Calculated properties

formula  space group  system  functional  remark  isotropic hyperfine parameter a for ²⁷Al [MHz]  ²⁷Al dipolar hyperfine coupling b (A∥ = a_iso + 2b) [MHz]
aluminum nitride  -  gallium–vacancy complex (Ga_Al–V_N), charge +2, spin 1/2, about Cs symmetry, nucleus: Al with 3 N at 1.82 Å, 3.63 Å from the atom with the most spin  r2SCAN on HSE06 geometries  the isotropic part lacks core polarization  -5.73  1.93
alpha-aluminum oxide  R-3c, No. 167  carbon–silicon complex (C_Al–Si_Al), charge +1, spin 1/2, about C3 symmetry, nucleus: Al with 6 O at 1.80 to 2.14 Å, 3.12 Å from the atom with the most spin, mean of 3 alike  DD-PBE0 on HSE06 geometries  the isotropic part lacks core polarization  14.5  1.44